Computed values

HSEsol gives ScZrZn2 (space group Amm2) a mean density of states in a window of roughly ±0.2 eV centred on E_F of 0.576 states/eV per atom and a mean Fermi velocity ⟨v_F⟩ of 3.372 10⁵ m/s.
r²SCAN+rVV10 predicts that TaRuCo (space group #194) has a mean density of states in a window of roughly ±0.2 eV centred on E_F of 0.594 states/eV per atom.
MS0 predicts that Mg6In2N (space group Fm-3m) has a mean density of states in a window of roughly ±0.2 eV centred on E_F of 0.439 states/eV per atom.
BEEF-vdW predicts that Ti4CuAg (space group #123) (using the Ti4AuAg cell parameters) has a mean density of states in a window of roughly ±0.2 eV centred on E_F of 0.759 states/eV per atom.
LDA (VWN) gives HfCoNiSi2 (space group #119) a mean density of states in a window of roughly ±0.2 eV centred on E_F of 0.769 states/eV per atom, an electron spin polarization in an energy window around E_F of 0.18 % and a maximum atom-resolved spin moment of 0.207 μ_B.
PBEsol predicts that Zr4CN (space group #119) (using the Ti4CN cell parameters) has a mean density of states in a window of roughly ±0.2 eV centred on E_F of 0.426 states/eV per atom, a Drude plasma energy ħω_p averaged over directions of 4.749 eV, a free-carrier plasma energy in the ab plane of 4.914 eV, an unscreened plasma frequency along c of 4.400 eV, a mean ρ_0 × λ over crystal directions of 11.46 10⁻¹⁶ Ω m² and an in-plane ρ_0 × λ (⊥ c) of 10.12 10⁻¹⁶ Ω m².
LDA predicts that InGaB2As3Sb (space group #8) has a mean density of states in a window of roughly ±0.2 eV centred on E_F of 0.070 states/eV per atom.
AM05 predicts that CaScAu2Ga2 (space group #164) (P = 8 GPa) has a mean density of states in a window of roughly ±0.2 eV centred on E_F of 0.386 states/eV per atom.
HSE06 predicts that WMo (space group #65) (using the TaMo cell parameters) has a mean density of states in a window of roughly ±0.2 eV centred on E_F of 0.355 states/eV per atom and a mean Fermi velocity ⟨v_F⟩ of 9.409 10⁵ m/s.
PBEsol predicts that TaMo4CN4 (space group #156) has a mean density of states in a window of roughly ±0.2 eV centred on E_F of 0.381 states/eV per atom, a VRH shear modulus G of 215.6 GPa, a Young's modulus (Voigt–Reuss–Hill average) of 542.4 GPa, an elastic modulus C11 of 670.3 GPa, an elastic modulus C12 of 181.7 GPa and an elastic modulus C13 of 217.5 GPa.
r²SCAN predicts that La3AlC (space group #221) has a mean density of states in a window of roughly ±0.2 eV centred on E_F of 0.606 states/eV per atom.
vdW-DF3-opt1 gives Rh3In2S2 (space group R-3m) a mean density of states in a window of roughly ±0.2 eV centred on E_F of 0.469 states/eV per atom.
LDA predicts that SrMgPd2Zn2 (space group #164) has a mean density of states in a window of roughly ±0.2 eV centred on E_F of 0.416 states/eV per atom.
r²SCAN predicts that AuCu2Al (space group #47) has a mean density of states in a window of roughly ±0.2 eV centred on E_F of 0.300 states/eV per atom, a mean Fermi velocity ⟨v_F⟩ of 9.728 10⁵ m/s, a Drude plasma energy ħω_p averaged over directions of 8.046 eV and a mean ρ_0 × λ over crystal directions of 8.425 10⁻¹⁶ Ω m².
SCAN predicts that manganese diselenide (space group #194) (using the VSe2 cell parameters) has a mean density of states in a window of roughly ±0.2 eV centred on E_F of 0.307 states/eV per atom, an electron spin polarization in an energy window around E_F of 97.96 % and a maximum atom-resolved spin moment of 3.465 μ_B. In experiments on unstrained MnSe2 (pyrite, Pa-3), the ordered moment is 5 μB (for Mn).
WC+SOC predicts that Pt3Cu (space group P4/mmm) (on the lattice of Au3Cu) has a mean density of states in a window of roughly ±0.2 eV centred on E_F of 1.490 states/eV per atom and a mean Fermi velocity ⟨v_F⟩ of 2.562 10⁵ m/s.